Calculated properties

Crystal & Symmetry & Method & Bulk modulus [GPa] \\
\hline
orthorhombic MoYN₃ & #63 & DFT (r2SCAN) & 154 \\
Ge3As2Te6 & R-3m & r2SCAN+rVV10 & 41 \\
orthorhombic Pt₄Sr₃Si₄ & #71 & DFT (r2SCAN) & 102 \\
triclinic CoAs₂Te₂O₁₀ & #2 & r2SCAN+U & 120 \\